{"formula": "the gas-phase dissociative ionization e⁻ + Mg(OH)(OtBu) → Mg(OtBu) + OH⁺ + 2 e⁻", "xc": "B2GP-PLYP-D3(BJ)//ωB97X-D3(BJ)", "remark": "not checked against measurements", "thermochemical threshold energy at 0 K [eV]": 17.52}
{"formula": "gas-phase reaction Zr(OtBu)4 + H2O → Zr(OH)(OtBu)3 + tBuOH", "xc": "r²SCAN-D4//PBE0-D3(BJ)", "remark": "not checked against measurements; the saddle lies below the separated products; the reactants first form a complex; the barrier from the reactants' complex may be much higher", "activation enthalpy at 298 K (one step, from separated reactants) [kJ/mol]": -21.6}
{"formula": "β-gallium oxide", "sg": "C2/m", "case": "magnesium replacing gallium, charge +1, spin 1, on the Ga site with 6 O at a mean 2.00 Å, about C1 symmetry, nucleus: O with 3 Ga at 1.90 to 2.05 Å, 4.64 Å from the atom with the most spin", "xc": "r²SCAN on HSE06 geometries", "quadrupole coupling eQVzz/h of ¹⁷O [MHz]": -1.87, "net spin on the atom (in its Voronoi cell) [electrons]": 0.366}
{"formula": "Ru", "sg": "P63/mmc", "case": "(30-32) surface, unreconstructed, terrace ending in a close pair of planes, vicinal to (10-11), second lowest-energy edge termination in PBEsol, whose least coordinated atom is Ru with 6 neighbours", "xc": "GGA-PBEsol", "remark": "not checked against measurements", "work function [eV]": 4.75, "expt.": "Ru (hexagonal close packed, P63/mmc): work function = 4.71 eV"}